Calculated properties

low-density a-InGaZnO4 model with ρ = 5.53 g·cm⁻³, In atom (with a share of the trapped electrons; neighbours O at 2.12, 2.20 and 2.20 Å; nearest metal In at 2.88 Å; 5.23 Å from the defect) at interstitial H (charge -1; as a hydroxyl; nearest metals In at 2.5 Å, Ga at 2.5 Å, Ga at 2.6 Å, Zn at 2.6 Å and In at 3.1 Å) / r2SCAN (remark: a learned potential made the glass; metals trap two of the electrons, and in HSE06 such forms are almost never as stable as charge +1; includes a lasting rearrangement of the glass) / gain of s electrons in the atom's sphere (relative to the same atom without the defect) 0.21
amorphous indium-gallium oxide (3:1 In:Ga), In atom (with a share of the trapped electrons; neighbours O at 2.19, 2.20, 2.25, 2.27 and 2.29 Å; nearest metal In at 3.04 Å; 1.97 Å from the defect) at an O vacancy (charge 0; the missing O was bonded to 3 In; nearest metals In at 1.7 Å, In at 2.0 Å, In at 2.1 Å, In at 3.7 Å and In at 3.7 Å) / r2SCAN (remark: a learned potential made the glass; the structure isn't a minimum in HSE06; it may ionize in a larger cell) / gain of s electrons in the atom's sphere (relative to the same atom without the defect) 0.07
amorphous indium gallium zinc oxide with an atomic ratio of In:Ga:Zn = 1:1:4, Zn atom (with a share of the trapped electrons; neighbours O at 1.96, 1.99 and 2.04 Å; nearest metal Zn at 2.48 Å; 2.11 Å from the defect) at an O vacancy holding one H (charge -1; as H on metal; the missing O was bonded to 1 In, 1 Ga and 2 Zn; nearest metals Zn at 1.6 Å, In at 1.6 Å, Zn at 2.1 Å, Zn at 2.4 Å and Ga at 2.9 Å) / r2SCAN (remark: a learned potential made the glass; it may ionize in a larger cell; metals trap two of the electrons, and in HSE06 such forms are almost never as stable as charge +1) / gain of s electrons in the atom's sphere (relative to the same atom without the defect) 0.07
amorphous In-Ga oxide (In:Ga = 1:1), In atom (with a share of the trapped electrons; neighbours O at 2.08, 2.14, 2.19 and 2.21 Å; nearest metal In at 2.93 Å; 2.53 Å from the defect) at interstitial H (charge -1; as a hydroxyl; nearest metals Ga at 2.3 Å, In at 2.5 Å, In at 2.7 Å, In at 2.7 Å and In at 2.9 Å) / r2SCAN (remark: a learned potential made the glass; metals trap two of the electrons, and in HSE06 such forms are almost never as stable as charge +1) / gain of s electrons in the atom's sphere (relative to the same atom without the defect) 0.05
amorphous indium gallium zinc oxide with an atomic ratio of In:Ga:Zn = 1:4:1, Ga atom (with a share of the trapped electrons; neighbours O at 1.91, 1.94, 1.96 and 2.17 Å; nearest metal Ga at 2.96 Å; 1.65 Å from the defect) at an O vacancy (charge 0; the missing O was bonded to 3 Ga; nearest metals Ga at 1.5 Å, Ga at 1.7 Å, Ga at 2.3 Å, Ga at 3.1 Å and Zn at 3.1 Å) / r2SCAN (remark: a learned potential made the glass) / gain of s electrons in the atom's sphere (relative to the same atom without the defect) 0.05
amorphous indium gallium zinc oxide with an atomic ratio of In:Ga:Zn = 5:1:6, In atom (with a share of the trapped electrons; neighbours O at 2.18, 2.25 and 2.27 Å; nearest metal Zn at 2.56 Å; 3.16 Å from the defect) at an O vacancy holding one H (charge -1; as H on metal; the missing O was bonded to 2 In and 2 Zn; nearest metals Zn at 1.9 Å, In at 2.1 Å, In at 2.1 Å, Zn at 2.5 Å and In at 3.2 Å) / r2SCAN (remark: a learned potential made the glass; it may ionize in a larger cell; metals trap two of the electrons, and in HSE06 such forms are almost never as stable as charge +1) / gain of s electrons in the atom's sphere (relative to the same atom without the defect) 0.26
amorphous indium-zinc oxide (1:3 In:Zn), In atom (with a share of the trapped electrons; neighbours O at 2.11, 2.18, 2.21 and 2.28 Å; nearest metal In at 3.02 Å; 1.96 Å from the defect) at an O vacancy (charge 0; the missing O was bonded to 3 In and 1 Zn; nearest metals In at 2.0 Å, In at 2.0 Å, In at 2.7 Å, Zn at 2.7 Å and Zn at 2.9 Å) / r2SCAN (remark: a learned potential made the glass; it may ionize in a larger cell) / gain of s electrons in the atom's sphere (relative to the same atom without the defect) 0.10
amorphous indium gallium zinc oxide with an atomic ratio of In:Ga:Zn = 1:3:2, In atom (with a share of the trapped electrons; neighbours O at 2.27, 2.31, 2.38 and 2.49 Å; nearest metal Ga at 2.88 Å; 3.28 Å from the defect) at an O vacancy holding one H (charge -1; as H on metal; the missing O was bonded to 3 Ga and 1 Zn; nearest metals Ga at 2.0 Å, Ga at 2.2 Å, Ga at 2.4 Å, Zn at 2.4 Å and Ga at 3.0 Å) / r2SCAN (remark: a learned potential made the glass; it may ionize in a larger cell; metals trap two of the electrons, and in HSE06 such forms are almost never as stable as charge +1; includes a lasting rearrangement of the glass) / gain of s electrons in the atom's sphere (relative to the same atom without the defect) 0.28